DFT results

KBiTe2 in R-3m was studied in r2SCAN, where its mass density equals 5.61 g/cm^3, its formation energy ΔEcp relative to the most competing phases equals -54 meV atom⁻¹ and its E_coh per atom equals 2.65 eV/atom.
Y2Hf3N6 in C2/m was studied in r2SCAN, where its mass density equals 8.73 g/cm^3, its formation energy ΔEcp relative to the most competing phases equals 32 meV atom⁻¹ and its E_coh per atom equals 6.99 eV/atom.